DFT (LDA) run on Sc3BN4 (space group Cmc21) finished: mean electron mass = 0.70 electron masses
DFT-r2SCAN run on TaNbSe2Te2 (space group P3m1) finished: density of states within about 0.2 eV of the Fermi level = 0.890 states/eV per atom
DFT-PBEsol run on Ga2CO (space group P3m1), -1.5% [11-20] uniaxial strain finished: mean transverse strain = 0.488 %
SevenNet-0 (machine-learned potential) run on CaMgPt3O8 (space group R3m) finished: shear modulus (Hill average) = 32.59 GPa, Young's modulus (Hill average) = 89.46 GPa, elastic constant C11 = 204.1 GPa, elastic constant C12 = 118.0 GPa, elastic constant C13 = 74.67 GPa, elastic constant C33 = 144.6 GPa
DFT-r2SCAN run on Al3PAs2 (space group P3m1) finished: energy of formation = -0.66 eV per atom
SevenNet-0 (machine-learned potential) run on CsPbI3 (caesium lead triiodide) (space group I4/mcm) finished: energy relative to the Pnma structure = 31.03 meV/atom
DFT-PBEsol run on SbVO4 (space group Cmmm), lattice parameters set to SbNbO4 values (remark: doubtful) finished: largest spin moment on one atom = 1.058 μB
DFT (LDA) run on Re2SSe3 (space group P-6m2) (remark: doubtful: it includes the strain energy of another functional's geometry) finished: energy of formation = -0.22 eV per atom